Calculated properties

## beta-Nb2C, lutetium replacing niobium (Lu(Nb)), sublattice concentration 1/18
PBEsol results
density of states within about 0.4 eV of the Fermi level: 0.560 states/eV per atom

## NbVGe2Sb2 (space group P4mm)
MS-PBEl results
density of states within about 0.4 eV of the Fermi level: 0.278 states/eV per atom

## Ti5V3Al2N6 (space group P3m1), hafnium replacing titanium (Hf(Ti)) (site 3 of 5), x_Hf = 5%
SOGGA11 results
density of states within about 0.4 eV of the Fermi level: 0.567 states/eV per atom

## LaRu4B4 (space group P42/n), cerium replacing lanthanum (Ce(La)), sublattice concentration 1/4
PBEsol results
density of states within about 0.4 eV of the Fermi level: 0.583 states/eV per atom

## MgV2O4 (space group I41/amd)
r2SCAN+D3(BJ)-ATM results
remark: doubtful: the run may have ended in a false, metastable or unconverged electronic or spin state
density of states within about 0.4 eV of the Fermi level: 0.448 states/eV per atom

## RuNi4Si10 (space group C2/m), Co substituting for Ni (site 2 of 2), 1 in 12
r2SCAN results
density of states within about 0.4 eV of the Fermi level: 0.227 states/eV per atom

## Ir7In (space group Fm-3m), neutral indium-site vacancy (V(In)), calculated in a cell of 32 atoms
r2SCAN results
remark: doubtful
density of states within about 0.4 eV of the Fermi level: 0.801 states/eV per atom

## VCuZn6 (space group P4/mmm), neutral vanadium-site vacancy (v(V)), calculated in a cell of 32 atoms
HSE06 results
density of states within about 0.4 eV of the Fermi level: 0.252 states/eV per atom
spin polarisation near the Fermi level: 3.78 %
net spin moment of the cell: 5.671 μB
largest spin moment on one atom: 2.057 μB